Computed values

[r2SCAN meta-GGA] brookite TiO2 in Pbca: C44 = 88.6 GPa, C55 = 109 GPa, C66 = 105 GPa
[r2SCAN+rVV10] Cs4Y3NpSe8 in R-3m: magnetic moment per atom = 0.25 μB/atom
[r2SCAN+rVV10] monoclinic I3P2SbSr6 in C2/m, no. 12: enthalpy of formation = -1.64 eV atom⁻¹
[r2SCAN meta-GGA] orthorhombic NaPd2PtSi2 in Imm2, no. 44: n(Pd 4d) per atom summed over filled states = 9.3, palladium 4d band centre (filled states only, Fermi level at zero) = -3.91 eV, n(Pt 5d) per atom summed over filled states = 9.1, platinum 5d band centre (filled states only, Fermi level at zero) = -4.03 eV, n(Si 3p) per atom summed over filled states = 2.9, silicon 3p band centre (filled states only, Fermi level at zero) = -4.46 eV
[r2SCAN+rVV10] rhombohedral Bi3La8SnTe4 in R-3m, no. 166: real dielectric function ε_1(633 nm) = 8.7, imaginary permittivity ε″ at 633 nm = 7.7
[HSE06 hybrid DFT] monoclinic CaCl8Na2Pb in P2/m, no. 10: calculated bandgap energy = 1.80 eV
[r2SCAN+rVV10] orthorhombic BiCoLa3 in Cmmm, no. 65: magnitude of C_Q(Bi) = 105 MHz, Bi NQR frequency ν_NQR (highest line) = 17.1 MHz
[r2SCAN meta-GGA] orthorhombic ordered Ba0.5Sr0.5Si in Pmc21, no. 26: magnitude of C_Q(Sr) = 42.1 MHz, Sr NQR frequency ν_NQR (highest line) = 6.99 MHz
[r2SCAN meta-GGA] Sc6Rh2Ag in Immm: absorption cross section per unit volume of a small sphere in water from 400 to 700 nm = 19 μm²/μm³, absorption cross section per unit volume of a small sphere in water from 700 to 1350 nm = 5.2 μm²/μm³
[r2SCAN meta-GGA] rhombohedral Al8Fe9Sc2 in R-3m, no. 166: magnetization = 0.74 T, DOS spin polarization at E_F = -25 %
[r2SCAN meta-GGA] tetragonal Ga2Pd7Sn in I4/mmm, no. 139: average Bader charge of Pd = -0.30 e, average Bader charge of Ga = 0.63 e, average Bader charge of Sn = 0.87 e
[r2SCAN meta-GGA] WPd6Cu in P4/mmm: unscreened Drude plasma energy = 3.20 eV, lowest unscreened intraband plasma energy over electric-field directions = 1.98 eV, lowest-energy plasmon = 22.58 eV, plasmonic FOM (−Re ε/Im ε) at 633 nm = 0.24, opaque-surface solar absorptance α_sol = 34 %, fraction of daylight transmitted by a 10-nm-thick film = 12 %